crystal & symmetry & case & functional & remark & result \\
\hline
zinc-blende GaP & F$\bar{4}$3m & aluminum in an interstitial position ($\mathrm{Al_{i}}$), in the lowest-lying minimum on its diffusion path & HSE06 & a rival form or path lies close; not checked against measurements & trace of the relaxation volume tensor for q = +1, E$_F$ at the VBM 18.7 Å^3; trace of the relaxation volume tensor for q = +1, E$_F$ at the CBM 15.5 Å^3 \\
clean Mo(110) & - & bis(tert-butylimido)bis(dimethylamido)molybdenum adsorbed on a full inhibitor layer of trimethoxy(propyl)silane (bound by Si(nPr)(OMe)3 → SiC5H13O2* + CH2O* + ½ H2; 2.0 per nm²), surface cell area 1.54 nm², p = 10 Pa & transition-state theory on r2SCAN+rVV10 & not checked against measurements; with estimated vibrations & log10 of the equilibrium fractional coverage of the molecular (non-dissociated) precursor state at 250 °C, ignoring its reactions -8.0 \\
Ti(NMe2)4 adsorbed on bare NiSi(010), in the setting Pnma, whose b is the shortest axis & - & coverage 0.44 per nm², intact & vdW-DF2 & the thin slab distorts; the surface is metastable, as it has a lower form & minimum N-Si distance between adsorbate N and surface Si 1.96 Å \\
Al$_3$Ti & I4/mmm & nickel atom occupying an aluminum lattice site ($\mathrm{Ni_{Al}}$), most stable of the symmetry-inequivalent sites, chemical-potential limits from the pure elements or the onset of spontaneous vacancies, other compounds neglected & RPBE on r2SCAN geometries & not checked against measurements & solution energy of Ni under Ti-rich conditions, relative to bulk Ni -0.13 eV; solution energy of Ni under Al-rich conditions, relative to bulk Ni 0.39 eV \\
wurtzite Al0.83Sc0.17N with La on 2.08% of the cation sites & - & stress-free, one quasi-random Al39Sc8LaN48 cell, uniform polarization reversal through the layered hexagonal structure & LDA & the same calculation in r2SCAN+rVV10 missed its lab check; real films switch at far lower fields & E$_c$ (intrinsic, max. path slope, forward) 17.9 MV/cm; theoretical intrinsic coercivity from the steepest slope of the polarization-reversal path, backward 18.2 MV/cm \\
free-standing rs-MgO(210) (bulk space group Fm-3m, thickness of 16 cation layers) & - & 2 by 1 cell, each surface having taken up 2 H$_2$O for every 39 Å² & r2SCAN+rVV10 & not checked against measurements & average bond length in cation layer 1 from the surface (averaged over both surfaces) 2.019 Å; average bond length in cation layer 2 from the surface (averaged over both surfaces) 2.098 Å; average bond length in cation layer 3 from the surface (averaged over both surfaces) 2.092 Å; average bond length in cation layer 4 from the surface (averaged over both surfaces) 2.086 Å; average bond length in cation layer 5 from the surface (averaged over both surfaces) 2.098 Å; average bond length in cation layer 6 from the surface (averaged over both surfaces) 2.095 Å \\
hydrogen interstitial in low-density a-InGaZnO$_4$ with a density of 5.53 g cm⁻³ & - & site-averaged & DD-PBE0 & a learned potential made the glass; leaves out levels buried in the valence band, so may be too shallow & filled H KS level vs. CBM, -1 charge state -3.13 eV \\
w-InN & - & tin atom occupying an indium lattice site ($\mathrm{Sn_{In}}$), q = +1, defect density 1×10²⁰ cm⁻³, without phonon-carrier scattering, orientational average & r2SCAN + T-matrix and Boltzmann transport & this method missed its lab check on dopants that give free carriers; the defect's scattering is probably a little low & thermal conductivity (lattice part, 200 K) 155 W m-1 K-1; thermal conductivity (lattice part, 400 K) 70.2 W m-1 K-1; thermal conductivity (lattice part, 600 K) 44.0 W m-1 K-1 \\
Cl-terminated ($\bar{1}$11) surface of monoclinic HfO$_2$ with 9.2 Cl atoms per nm² & - & ligand transfer Cl* + CH3COOH → CH3COO* + HCl, which hands CH3COO to a top Hf atom (originally bonded to 4 O and 3 Cl), surface area of 1.31 nm² per cell & transition-state theory on ωB97M-V//r2SCAN+rVV10 & r2SCAN+rVV10 missed its lab check on barriers; includes the strain of a crowded layer & log10(rate/s⁻¹) per free site, from the gas at 1 Torr and 150 °C -9.7; log10(rate/s⁻¹) per free site, from the gas at 1 Torr and 250 °C -7.9; log10(rate/s⁻¹) per free site, from the gas at 1 Torr and 350 °C -6.6; log10 of the unimolecular rate constant in s⁻¹ at 150 °C, adsorbed state to transition state -4.5; log10 of the unimolecular rate constant in s⁻¹ at 250 °C, adsorbed state to transition state -1.3; log10 of the unimolecular rate constant in s⁻¹ at 350 °C, adsorbed state to transition state 0.9 \\
SiH$_4$* dissociation to SiH$_3$* + H* over Si-precovered, Si-terminated tetragonal MoSi$_2$(112) (16.9 adatoms/nm²) & - & in-plane cell area 1.24 nm² & harmonic transition-state theory on RPBE//rev-vdW-DF2 & the surface itself rearranges; the layer rearranges into a lower form than its reference; the layer has a lower arrangement that the search missed; counts from the reactant's rearranged layer; the reactant is unbound in this method, so this means little & log10(k$_1$/s⁻¹), forward step, T = 200 °C 7.2; log10(k$_1$/s⁻¹), forward step, T = 300 °C 8.0; log10(k$_1$/s⁻¹), forward step, T = 400 °C 8.5 \\
an extra Al atom in amorphous LaAlO3 & - & charge +3, mean over cells & HSE06 on r2SCAN geometries & not checked against measurements; a learned potential made the glass; a lower path may be missing & barrier to diffuse 10 Å from its lowest-energy site 3.64 eV \\
Co(acetylacetonate)2 adsorbate on the Co(0001) slab & - & acac: acetylacetonate & optB88-vdW//rev-vdW-DF2 & the same calculation in rev-vdW-DF2 missed its lab check on binding energies & Gibbs free energy change on adsorption (harmonic) at 200 °C and 10 Pa -0.91 eV; Gibbs free energy change on adsorption (harmonic) at 300 °C and 10 Pa -0.56 eV; Gibbs free energy change on adsorption (harmonic) at 400 °C and 10 Pa -0.21 eV \\
non-crystalline TiO$_2$ with 4.1 surface OH groups per square nanometer & - & reaction O-[C3H9Si]* + Ru(EtCp)2 → O-Ru(EtCp)* + [C3H9Si]EtCp (Ru(EtCp)2 = bis(ethylcyclopentadienyl)ruthenium) at a full inhibitor layer of (dimethylamino)trimethylsilane (bound by SiMe3(NMe2) + H* → SiC3H9* + C2H7N; 3.4 per nm²), surface cell area 1.46 nm², p = 10 Pa & transition-state theory on ωB97M-V//r2SCAN+rVV10 & not checked against measurements; one patch of a glass that a learned potential made; with estimated vibrations & activation energy from the local Arrhenius slope for gaseous product desorption at 250 °C 1.07 eV; log10 k$_{des}$ (k$_{des}$ in s⁻¹) for the gaseous product at 250 °C 7.8 \\
bare WC(0001), ending in W & - & MoCl5 adsorbed on a full inhibitor layer of aniline (bound by aniline → C6H6N* + ½ H2; 3.4 per nm²), less one molecule per cell,, 0.88 nm² cell & r2SCAN+rVV10 & not checked against measurements & molecular E$_{ads}$, negative for exothermic adsorption -4.12 eV \\
the gas-phase silylation Al(CH3CH(CH3)O)(CH3)2 + SiH4 → Al(SiH3)(CH3)2 + CH3CH(CH3)OH & - & - & ωB97X-D3(BJ) & - & length of the reacting Al–O bond in the first reactant 1.70 Å; MBO of the reacting Al–O bond in reactant 1 1.14; Hirshfeld atomic charge on aluminum in reactant 1 0.61 e; bond distance d(H–Si) (reactant 2, reacting bond) 1.48 Å; Mayer bond order of the reacting H-Si bond in the second reactant 0.96 \\
gas-phase dissociative electron attachment e⁻ + SiCl2(OtBu) → SiCl2 + OtBu⁻ & - & - & PBE0-D3(BJ)//ωB97X-D3(BJ) & not checked against measurements & thermodynamic threshold (T = 0 K) 1.46 eV \\